DFT results

Crystal, Symmetry, Functional, Remark, Result
Cu₂ZnSiSe₂S₂, C2, HSE06, -, "lattice contribution to the a-axis thermal conductivity at 300 K (HSE06 + BTE) 4.96 W m-1 K-1; lattice thermal conductivity along the b axis at 300 K from the Boltzmann transport equation with HSE06 4.85 W m-1 K-1; phonon thermal conductivity along c at 300 K from Boltzmann transport calculations with the HSE06 hybrid functional 5.06 W m-1 K-1; phonon mean free path at 50% cumulative lattice thermal conductivity at 300 K (BTE, HSE06) 142.9 nm; average lattice thermal conductivity without isotope scattering at 300 K from the Boltzmann transport equation using HSE06 4.95 W m-1 K-1; four-phonon scattering rate normalized to the total rate for heat-carrying phonons at 300 K (BTE at the HSE06 level) 12.8 %"
Mg2CdZnS4, I-42m, HSE06, -, "lattice contribution to the a-axis thermal conductivity at 300 K (HSE06 + BTE) 11.54 W m-1 K-1; lattice thermal conductivity along the b axis at 300 K from the Boltzmann transport equation with HSE06 11.54 W m-1 K-1; phonon thermal conductivity along c at 300 K from Boltzmann transport calculations with the HSE06 hybrid functional 8.64 W m-1 K-1; phonon mean free path at 50% cumulative lattice thermal conductivity at 300 K (BTE, HSE06) 141.6 nm; average lattice thermal conductivity without isotope scattering at 300 K from the Boltzmann transport equation using HSE06 10.91 W m-1 K-1; four-phonon scattering rate normalized to the total rate for heat-carrying phonons at 300 K (BTE at the HSE06 level) 9.8 %"
BaBi₂O₄, C2/m, HSE06+D3, -, "lattice contribution to the a-axis thermal conductivity at 300 K (HSE06 + BTE) 1.19 W m-1 K-1; lattice thermal conductivity along the b axis at 300 K from the Boltzmann transport equation with HSE06 5.53 W m-1 K-1; phonon thermal conductivity along c at 300 K from Boltzmann transport calculations with the HSE06 hybrid functional 1.49 W m-1 K-1; four-phonon scattering rate normalized to the total rate for heat-carrying phonons at 300 K (BTE at the HSE06 level) 7.2 %; κ_L along the highest-κ_L direction (BTE, HSE06, 300 K) 5.53 W m-1 K-1; phonon mean free path at 50% cumulative lattice thermal conductivity at 300 K (BTE, HSE06) 10.7 nm"
LiAlSe2, I-42d, HSE06, -, "lattice contribution to the a-axis thermal conductivity at 300 K (HSE06 + BTE) 10.96 W m-1 K-1; lattice thermal conductivity along the b axis at 300 K from the Boltzmann transport equation with HSE06 10.96 W m-1 K-1; phonon thermal conductivity along c at 300 K from Boltzmann transport calculations with the HSE06 hybrid functional 14.43 W m-1 K-1; phonon mean free path at 50% cumulative lattice thermal conductivity at 300 K (BTE, HSE06) 145.0 nm; average lattice thermal conductivity without isotope scattering at 300 K from the Boltzmann transport equation using HSE06 12.79 W m-1 K-1; four-phonon scattering rate normalized to the total rate for heat-carrying phonons at 300 K (BTE at the HSE06 level) 12.7 %"
hexagonal Al₄SiC₄, -, HSE06, -, "lattice contribution to the a-axis thermal conductivity at 300 K (HSE06 + BTE) 34.97 W m-1 K-1; lattice thermal conductivity along the b axis at 300 K from the Boltzmann transport equation with HSE06 34.97 W m-1 K-1; phonon thermal conductivity along c at 300 K from Boltzmann transport calculations with the HSE06 hybrid functional 21.69 W m-1 K-1; phonon mean free path at 50% cumulative lattice thermal conductivity at 300 K (BTE, HSE06) 50.6 nm; average lattice thermal conductivity without isotope scattering at 300 K from the Boltzmann transport equation using HSE06 30.87 W m-1 K-1; four-phonon scattering rate normalized to the total rate for heat-carrying phonons at 300 K (BTE at the HSE06 level) 3.2 %"
stannite CuZn₂GaS₄, -, HSE06, -, "lattice contribution to the a-axis thermal conductivity at 300 K (HSE06 + BTE) 14.37 W m-1 K-1; lattice thermal conductivity along the b axis at 300 K from the Boltzmann transport equation with HSE06 14.37 W m-1 K-1; phonon thermal conductivity along c at 300 K from Boltzmann transport calculations with the HSE06 hybrid functional 15.50 W m-1 K-1; phonon mean free path at 50% cumulative lattice thermal conductivity at 300 K (BTE, HSE06) 296.0 nm; average lattice thermal conductivity without isotope scattering at 300 K from the Boltzmann transport equation using HSE06 14.95 W m-1 K-1; four-phonon scattering rate normalized to the total rate for heat-carrying phonons at 300 K (BTE at the HSE06 level) 14.7 %"
Cu₃TaTe₄, P4̄3m, HSE06, -, "lattice contribution to the a-axis thermal conductivity at 300 K (HSE06 + BTE) 4.01 W m-1 K-1; lattice thermal conductivity along the b axis at 300 K from the Boltzmann transport equation with HSE06 4.01 W m-1 K-1; phonon thermal conductivity along c at 300 K from Boltzmann transport calculations with the HSE06 hybrid functional 4.01 W m-1 K-1; phonon mean free path at 50% cumulative lattice thermal conductivity at 300 K (BTE, HSE06) 77.5 nm; average lattice thermal conductivity without isotope scattering at 300 K from the Boltzmann transport equation using HSE06 4.06 W m-1 K-1; four-phonon scattering rate normalized to the total rate for heat-carrying phonons at 300 K (BTE at the HSE06 level) 9.9 %"
La2CrO6, C2/c, HSE06, -, "lattice contribution to the a-axis thermal conductivity at 300 K (HSE06 + BTE) 1.22 W m-1 K-1; lattice thermal conductivity along the b axis at 300 K from the Boltzmann transport equation with HSE06 2.18 W m-1 K-1; phonon thermal conductivity along c at 300 K from Boltzmann transport calculations with the HSE06 hybrid functional 2.30 W m-1 K-1; phonon mean free path at 50% cumulative lattice thermal conductivity at 300 K (BTE, HSE06) 6.9 nm; average lattice thermal conductivity without isotope scattering at 300 K from the Boltzmann transport equation using HSE06 1.88 W m-1 K-1; four-phonon scattering rate normalized to the total rate for heat-carrying phonons at 300 K (BTE at the HSE06 level) 19.8 %"
PbW₂O₈, P2/c, HSE06, -, "lattice contribution to the a-axis thermal conductivity at 300 K (HSE06 + BTE) 6.25 W m-1 K-1; lattice thermal conductivity along the b axis at 300 K from the Boltzmann transport equation with HSE06 4.86 W m-1 K-1; phonon thermal conductivity along c at 300 K from Boltzmann transport calculations with the HSE06 hybrid functional 6.10 W m-1 K-1; phonon mean free path at 50% cumulative lattice thermal conductivity at 300 K (BTE, HSE06) 58.4 nm; average lattice thermal conductivity without isotope scattering at 300 K from the Boltzmann transport equation using HSE06 5.50 W m-1 K-1; four-phonon scattering rate normalized to the total rate for heat-carrying phonons at 300 K (BTE at the HSE06 level) 4.6 %"
Mg₂Sn₃O₈, P6₃mc, HSE06, -, "lattice contribution to the a-axis thermal conductivity at 300 K (HSE06 + BTE) 13.70 W m-1 K-1; lattice thermal conductivity along the b axis at 300 K from the Boltzmann transport equation with HSE06 13.70 W m-1 K-1; phonon thermal conductivity along c at 300 K from Boltzmann transport calculations with the HSE06 hybrid functional 6.67 W m-1 K-1; phonon mean free path at 50% cumulative lattice thermal conductivity at 300 K (BTE, HSE06) 99.9 nm; average lattice thermal conductivity without isotope scattering at 300 K from the Boltzmann transport equation using HSE06 11.74 W m-1 K-1; four-phonon scattering rate normalized to the total rate for heat-carrying phonons at 300 K (BTE at the HSE06 level) 2.9 %"
Ni₂AuTeO₆, P1, HSE06, without scattering by spins, "lattice contribution to the a-axis thermal conductivity at 300 K (HSE06 + BTE) 6.72 W m-1 K-1; lattice thermal conductivity along the b axis at 300 K from the Boltzmann transport equation with HSE06 5.41 W m-1 K-1; phonon thermal conductivity along c at 300 K from Boltzmann transport calculations with the HSE06 hybrid functional 6.03 W m-1 K-1; average lattice thermal conductivity without isotope scattering at 300 K from the Boltzmann transport equation using HSE06 5.72 W m-1 K-1; κ_L along the highest-κ_L direction (BTE, HSE06, 300 K) 6.93 W m-1 K-1"
Nd2O2Se, P-3m1, HSE06, -, "lattice contribution to the a-axis thermal conductivity at 300 K (HSE06 + BTE) 14.01 W m-1 K-1; lattice thermal conductivity along the b axis at 300 K from the Boltzmann transport equation with HSE06 14.01 W m-1 K-1; phonon thermal conductivity along c at 300 K from Boltzmann transport calculations with the HSE06 hybrid functional 9.29 W m-1 K-1; phonon mean free path at 50% cumulative lattice thermal conductivity at 300 K (BTE, HSE06) 44.4 nm; average lattice thermal conductivity without isotope scattering at 300 K from the Boltzmann transport equation using HSE06 13.22 W m-1 K-1; four-phonon contribution to the total scattering rate of heat-carrying phonons at 300 K (HSE06) 5 %"
NaBi₂FeO₆, R3, HSE06, without scattering by spins, "lattice contribution to the a-axis thermal conductivity at 300 K (HSE06 + BTE) 3.13 W m-1 K-1; lattice thermal conductivity along the b axis at 300 K from the Boltzmann transport equation with HSE06 3.13 W m-1 K-1; phonon thermal conductivity along c at 300 K from Boltzmann transport calculations with the HSE06 hybrid functional 2.68 W m-1 K-1; average lattice thermal conductivity without isotope scattering at 300 K from the Boltzmann transport equation using HSE06 2.98 W m-1 K-1; κ_L along the highest-κ_L direction (BTE, HSE06, 300 K) 3.13 W m-1 K-1"
suanite (Mg₂B₂O₅), -, HSE06, -, "lattice contribution to the a-axis thermal conductivity at 300 K (HSE06 + BTE) 7.61 W m-1 K-1; lattice thermal conductivity along the b axis at 300 K from the Boltzmann transport equation with HSE06 8.91 W m-1 K-1; phonon thermal conductivity along c at 300 K from Boltzmann transport calculations with the HSE06 hybrid functional 5.93 W m-1 K-1; phonon mean free path at 50% cumulative lattice thermal conductivity at 300 K (BTE, HSE06) 26.0 nm; average lattice thermal conductivity without isotope scattering at 300 K from the Boltzmann transport equation using HSE06 7.69 W m-1 K-1; four-phonon scattering rate normalized to the total rate for heat-carrying phonons at 300 K (BTE at the HSE06 level) 8.9 %"
walstromite (BaCa₂Si₃O₉), -, HSE06, -, "lattice contribution to the a-axis thermal conductivity at 300 K (HSE06 + BTE) 2.24 W m-1 K-1; lattice thermal conductivity along the b axis at 300 K from the Boltzmann transport equation with HSE06 1.91 W m-1 K-1; phonon thermal conductivity along c at 300 K from Boltzmann transport calculations with the HSE06 hybrid functional 1.93 W m-1 K-1; phonon mean free path at 50% cumulative lattice thermal conductivity at 300 K (BTE, HSE06) 18.3 nm; average lattice thermal conductivity without isotope scattering at 300 K from the Boltzmann transport equation using HSE06 2.04 W m-1 K-1; four-phonon scattering rate normalized to the total rate for heat-carrying phonons at 300 K (BTE at the HSE06 level) 10.0 %"
SnVO₄, Cmmm, HSE06, without scattering by spins, "lattice contribution to the a-axis thermal conductivity at 300 K (HSE06 + BTE) 18.56 W m-1 K-1; lattice thermal conductivity along the b axis at 300 K from the Boltzmann transport equation with HSE06 13.15 W m-1 K-1; phonon thermal conductivity along c at 300 K from Boltzmann transport calculations with the HSE06 hybrid functional 24.10 W m-1 K-1; average lattice thermal conductivity without isotope scattering at 300 K from the Boltzmann transport equation using HSE06 18.88 W m-1 K-1; κ_L along the highest-κ_L direction (BTE, HSE06, 300 K) 24.10 W m-1 K-1"
Ca₂InOsO₆, P2₁/c, HSE06, without scattering by spins, "lattice contribution to the a-axis thermal conductivity at 300 K (HSE06 + BTE) 5.36 W m-1 K-1; lattice thermal conductivity along the b axis at 300 K from the Boltzmann transport equation with HSE06 5.24 W m-1 K-1; phonon thermal conductivity along c at 300 K from Boltzmann transport calculations with the HSE06 hybrid functional 5.34 W m-1 K-1; average lattice thermal conductivity without isotope scattering at 300 K from the Boltzmann transport equation using HSE06 5.48 W m-1 K-1; κ_L along the highest-κ_L direction (BTE, HSE06, 300 K) 5.98 W m-1 K-1"
Lu₂(CN₂)₃, R3̄c, HSE06, -, "lattice contribution to the a-axis thermal conductivity at 300 K (HSE06 + BTE) 3.34 W m-1 K-1; lattice thermal conductivity along the b axis at 300 K from the Boltzmann transport equation with HSE06 3.34 W m-1 K-1; phonon thermal conductivity along c at 300 K from Boltzmann transport calculations with the HSE06 hybrid functional 5.53 W m-1 K-1; phonon mean free path at 50% cumulative lattice thermal conductivity at 300 K (BTE, HSE06) 28.3 nm; average lattice thermal conductivity without isotope scattering at 300 K from the Boltzmann transport equation using HSE06 4.07 W m-1 K-1; four-phonon scattering rate normalized to the total rate for heat-carrying phonons at 300 K (BTE at the HSE06 level) 35.3 %"
Cd₂SnSiP₄, I4̄, HSE06, -, "lattice contribution to the a-axis thermal conductivity at 300 K (HSE06 + BTE) 13.56 W m-1 K-1; lattice thermal conductivity along the b axis at 300 K from the Boltzmann transport equation with HSE06 13.56 W m-1 K-1; phonon thermal conductivity along c at 300 K from Boltzmann transport calculations with the HSE06 hybrid functional 12.42 W m-1 K-1; phonon mean free path at 50% cumulative lattice thermal conductivity at 300 K (BTE, HSE06) 432.0 nm; average lattice thermal conductivity without isotope scattering at 300 K from the Boltzmann transport equation using HSE06 13.58 W m-1 K-1; four-phonon scattering rate normalized to the total rate for heat-carrying phonons at 300 K (BTE at the HSE06 level) 9.9 %"
InAlSb₂, P4̄m2, HSE06, -, "lattice contribution to the a-axis thermal conductivity at 300 K (HSE06 + BTE) 19.61 W m-1 K-1; lattice thermal conductivity along the b axis at 300 K from the Boltzmann transport equation with HSE06 19.61 W m-1 K-1; phonon thermal conductivity along c at 300 K from Boltzmann transport calculations with the HSE06 hybrid functional 15.28 W m-1 K-1; phonon mean free path at 50% cumulative lattice thermal conductivity at 300 K (BTE, HSE06) 248.7 nm; average lattice thermal conductivity without isotope scattering at 300 K from the Boltzmann transport equation using HSE06 18.32 W m-1 K-1; four-phonon scattering rate normalized to the total rate for heat-carrying phonons at 300 K (BTE at the HSE06 level) 15.0 %"
Li2MgSi, P-43m, HSE06, -, "lattice contribution to the a-axis thermal conductivity at 300 K (HSE06 + BTE) 3.38 W m-1 K-1; lattice thermal conductivity along the b axis at 300 K from the Boltzmann transport equation with HSE06 3.38 W m-1 K-1; phonon thermal conductivity along c at 300 K from Boltzmann transport calculations with the HSE06 hybrid functional 3.38 W m-1 K-1; phonon mean free path at 50% cumulative lattice thermal conductivity at 300 K (BTE, HSE06) 13.4 nm; average lattice thermal conductivity without isotope scattering at 300 K from the Boltzmann transport equation using HSE06 3.41 W m-1 K-1; four-phonon scattering rate normalized to the total rate for heat-carrying phonons at 300 K (BTE at the HSE06 level) 10.8 %"
CaV₄O₁₀, Pmm2, HSE06, without scattering by spins, "lattice contribution to the a-axis thermal conductivity at 300 K (HSE06 + BTE) 6.45 W m-1 K-1; lattice thermal conductivity along the b axis at 300 K from the Boltzmann transport equation with HSE06 3.81 W m-1 K-1; phonon thermal conductivity along c at 300 K from Boltzmann transport calculations with the HSE06 hybrid functional 1.47 W m-1 K-1; average lattice thermal conductivity without isotope scattering at 300 K from the Boltzmann transport equation using HSE06 3.92 W m-1 K-1; κ_L along the highest-κ_L direction (BTE, HSE06, 300 K) 6.45 W m-1 K-1"
Ca₄CdS₅, R3m, HSE06, -, "lattice contribution to the a-axis thermal conductivity at 300 K (HSE06 + BTE) 7.87 W m-1 K-1; lattice thermal conductivity along the b axis at 300 K from the Boltzmann transport equation with HSE06 7.87 W m-1 K-1; phonon thermal conductivity along c at 300 K from Boltzmann transport calculations with the HSE06 hybrid functional 2.78 W m-1 K-1; phonon mean free path at 50% cumulative lattice thermal conductivity at 300 K (BTE, HSE06) 20.6 nm; average lattice thermal conductivity without isotope scattering at 300 K from the Boltzmann transport equation using HSE06 6.25 W m-1 K-1; four-phonon scattering rate normalized to the total rate for heat-carrying phonons at 300 K (BTE at the HSE06 level) 10.9 %"
Mg₂InSbN₄, Pmn2₁, HSE06, -, "lattice contribution to the a-axis thermal conductivity at 300 K (HSE06 + BTE) 62.71 W m-1 K-1; lattice thermal conductivity along the b axis at 300 K from the Boltzmann transport equation with HSE06 39.02 W m-1 K-1; phonon thermal conductivity along c at 300 K from Boltzmann transport calculations with the HSE06 hybrid functional 49.81 W m-1 K-1; phonon mean free path at 50% cumulative lattice thermal conductivity at 300 K (BTE, HSE06) 301.5 nm; average lattice thermal conductivity without isotope scattering at 300 K from the Boltzmann transport equation using HSE06 51.84 W m-1 K-1; four-phonon scattering rate normalized to the total rate for heat-carrying phonons at 300 K (BTE at the HSE06 level) 3.2 %"